[DFT-r2SCAN] bromellite (beryllia), F_O–H_i complex, charge 0, Cs symmetry: interatomic distance d_H–Be from the defect H, averaged over 2 adjacent Be atoms = 1.379 Å, interatomic distance d_F–Be from the defect F, averaged over 2 adjacent Be atoms = 1.561 Å, total magnetic moment (spin contribution) = 0 μB